Computed values

formula	symmetry	theory	electron effective mass [mₑ]
trigonal PbNbVO6	P3	r²SCAN	3.30